Mg$_{3}$Ni$_{7}$B$_{2}$ (R-3m, rhombohedral) by r²SCAN -> density 6.02 g/cm^3, energy above the lowest-energy combination of other phases -18 meV atom⁻¹, cohesive energy (E$_{coh}$) 4.47 eV/atom, density of states at the Fermi energy 0.44 per eV per atom
cubic BaF$_{2}$ (Fm-3m, cubic) by r²SCAN+rVV10 -> net magnetization 0.0 μ_B/atom
LiSiBO$_{4}$ (C222$_{1}$, orthorhombic) by DD-r²SCANH -> excess of the smallest direct bandgap over the fundamental bandgap at the DD-r2SCANH level 0.00 eV
Ca3BiBr3 (Pm-3m) by HSE -> computed smallest direct gap 2.40 eV
LiReN$_{2}$ (P6$_{3}$/mmc, hexagonal) by r²SCAN -> formation energy from the elements -0.7 eV/atom
Cs3LuAs2 (Ibam) by HSE -> computed smallest direct gap 1.29 eV
RbPaO3 (R-3m) by r²SCAN -> volume per atom 20 Å^3/atom
calcite-type AlBO$_{3}$ by r²SCAN -> formation energy from the elements -3.0 eV/atom